Calculated properties

Crystal  Case  Theory  Remark  Result
the gas-phase reaction Ge2H6 → GeH3 + GeH3  -  PBE0-D3(BJ)  -  bond dissociation enthalpy at 298 K 285.5 kJ mol⁻¹; ΔS_rxn at 298 K and 1 bar 161 J/(mol K)
the gas-phase reaction ZnCl(StBu) → ZnCl + StBu  -  r2SCAN-D4//PBE0-D3(BJ)  not checked against measurements  bond dissociation enthalpy at 298 K 322.5 kJ mol⁻¹
gas-phase reaction Co(nacnac)2 → Co(nacnac) + nacnac  nacnac: N,N'-dimethyl-2,4-pentanediiminato  r2SCAN-D4//PBE0-D3(BJ)  not checked against measurements  bond dissociation enthalpy at 298 K 418.1 kJ mol⁻¹
gas-phase reaction ScH3 → ScH2 + H  -  CCSD(T)//PBE0-D3(BJ)  not checked against measurements  bond dissociation enthalpy at 298 K 308.9 kJ mol⁻¹
gas-phase reaction TiCl4(py) → TiCl4 + pyridine  py: pyridine  r2SCAN-D4//PBE0-D3(BJ)  not checked against measurements  bond dissociation enthalpy at 298 K 60.7 kJ mol⁻¹
the gas-phase reaction SnF3Cl → SnF2Cl + F  -  PBE0-D3(BJ)  -  bond dissociation enthalpy at 298 K 432.4 kJ mol⁻¹; ΔS_rxn at 298 K and 1 bar 149 J/(mol K)
gas-phase reaction SnCl3(OiPr) → SnCl3 + OiPr  -  ωB97M-V//PBE0-D3(BJ)  not checked against measurements  bond dissociation enthalpy at 298 K 308.1 kJ mol⁻¹; Gibbs free energy of reaction at 298 K and 1 bar 254 kJ mol⁻¹; Gibbs free energy of reaction at 500 K and 1 bar 215 kJ mol⁻¹; Gibbs free energy of reaction at 700 K and 1 bar 176 kJ mol⁻¹
gas-phase reaction CuCl(thf) → CuCl + THF  thf: tetrahydrofuran  ωB97M-V//PBE0-D3(BJ)  this method missed its lab check; unsure, as CCSD(T) disagrees  bond dissociation enthalpy at 298 K 130.9 kJ mol⁻¹; Gibbs free energy of reaction at 298 K and 1 bar 89 kJ mol⁻¹; Gibbs free energy of reaction at 500 K and 1 bar 59 kJ mol⁻¹; Gibbs free energy of reaction at 700 K and 1 bar 30 kJ mol⁻¹
gas-phase reaction Mg(acac)2(SMe2) → Mg(acac)2 + Me2S  acac: acetylacetonato  r2SCAN-D4//PBE0-D3(BJ)  not checked against measurements  bond dissociation enthalpy at 298 K 36.4 kJ mol⁻¹
gas-phase reaction CH4 → CH3 + H  -  ωB97M-V//PBE0-D3(BJ) in PySCF  -  bond dissociation enthalpy at 298 K 439.0 kJ mol⁻¹
the gas-phase reaction GeMe3(GeH3) → GeMe3 + GeH3  -  r2SCAN-D4//PBE0-D3(BJ)  -  bond dissociation enthalpy at 298 K 279.8 kJ mol⁻¹
gas-phase reaction HfCl3(NHtBu) → HfCl3 + NHtBu  -  ωB97M(2)//PBE0-D3(BJ)  not checked against measurements  bond dissociation enthalpy at 298 K 440.2 kJ mol⁻¹
gas-phase reaction BF3(SMe2) → BF3 + Me2S  -  r2SCAN-D4//PBE0-D3(BJ)  this method missed its lab check  bond dissociation enthalpy at 298 K 50.1 kJ mol⁻¹
gas-phase reaction SbMe → Sb + Me  -  CCSD(T)//PBE0-D3(BJ)  -  bond dissociation enthalpy at 298 K 198.4 kJ mol⁻¹
the gas-phase reaction HfCl(OiPr)3 → Hf(OiPr)3 + Cl  -  ωB97M(2)//PBE0-D3(BJ)  not checked against measurements  bond dissociation enthalpy at 298 K 523.0 kJ mol⁻¹
gas-phase reaction MoCp(CO)2(NO) → MoCp(CO)(NO) + CO  -  ωB97M(2)//PBE0-D3(BJ)  this method missed its lab check; a ground state's spin is unsure  bond dissociation enthalpy at 298 K 210.8 kJ mol⁻¹
gas-phase reaction RuCpCl(CO)2 → RuCpCl(CO) + CO  -  ωB97M(2)//PBE0-D3(BJ)  this method missed its lab check  bond dissociation enthalpy at 298 K 154.9 kJ mol⁻¹
gas-phase reaction Co(tfac)3 → Co(tfac)2 + tfac  tfac: trifluoroacetylacetonato  ωB97M-V//PBE0-D3(BJ)  not checked against measurements; the functionals disagree widely  bond dissociation enthalpy at 298 K 186.6 kJ mol⁻¹; Gibbs free energy of reaction at 298 K and 1 bar 109 kJ mol⁻¹; Gibbs free energy of reaction at 500 K and 1 bar 55 kJ mol⁻¹; Gibbs free energy of reaction at 700 K and 1 bar 1 kJ mol⁻¹
gas-phase reaction PH2I → PH2 + I  -  ωB97M-V//PBE0-D3(BJ)  -  bond dissociation enthalpy at 298 K 204.5 kJ mol⁻¹; Gibbs free energy of reaction at 298 K and 1 bar 169 kJ mol⁻¹; Gibbs free energy of reaction at 500 K and 1 bar 145 kJ mol⁻¹; Gibbs free energy of reaction at 700 K and 1 bar 121 kJ mol⁻¹
gas-phase reaction AlMe2(OEt) → AlMe2 + OEt  -  r2SCAN-D4//PBE0-D3(BJ)  not checked against measurements  bond dissociation enthalpy at 298 K 457.0 kJ mol⁻¹
the gas-phase reaction ZrEtCl3 → ZrCl3 + Et  -  ωB97M-V//PBE0-D3(BJ)  not checked against measurements  bond dissociation enthalpy at 298 K 272.7 kJ mol⁻¹; Gibbs free energy of reaction at 298 K and 1 bar 222 kJ mol⁻¹; Gibbs free energy of reaction at 500 K and 1 bar 186 kJ mol⁻¹; Gibbs free energy of reaction at 700 K and 1 bar 151 kJ mol⁻¹
gas-phase reaction InHBr2 → InBr2 + H  -  PBE0-D3(BJ)  not checked against measurements  bond dissociation enthalpy at 298 K 261.6 kJ mol⁻¹; ΔS_rxn at 298 K and 1 bar 115 J/(mol K)
gas-phase reaction Si2Cl6 → SiCl3 + SiCl3  -  ωB97M-V//PBE0-D3(BJ)  -  bond dissociation enthalpy at 298 K 325.2 kJ mol⁻¹; Gibbs free energy of reaction at 298 K and 1 bar 267 kJ mol⁻¹; Gibbs free energy of reaction at 500 K and 1 bar 225 kJ mol⁻¹; Gibbs free energy of reaction at 700 K and 1 bar 183 kJ mol⁻¹
the gas-phase reaction MoCl4(NH2) → MoCl3(NH2) + Cl  -  r2SCAN-D4//PBE0-D3(BJ)  -  bond dissociation enthalpy at 298 K 269.1 kJ mol⁻¹